Computed values

With ωB97M-V//ωB97X-D3(BJ), we obtain for the homogeneous gas-phase protolytic reaction between RuHF4 and H2 producing RuH2F3 and HF an Eckart κ for the highest-lying transition state (quartet path) at 100 °C of 29000, an Eckart κ for the highest-lying transition state (quartet path) at 200 °C of 290, an Eckart κ for the highest-lying transition state (quartet path) at 300 °C of 30 and an Eckart κ for the highest-lying transition state (quartet path) at 400 °C of 9.4.
With ωB97M-V//ωB97X-D3(BJ), we obtain for the GeH3 + OH abstraction channel of the gas-phase O + GeH4 reaction an Eckart κ(T) for the highest transition state at T = 100 °C of 0.91, an Eckart κ(T) for the highest transition state at T = 200 °C of 0.93, an Eckart κ(T) for the highest transition state at T = 300 °C of 0.94 and an Eckart κ(T) for the highest transition state at T = 400 °C of 0.94.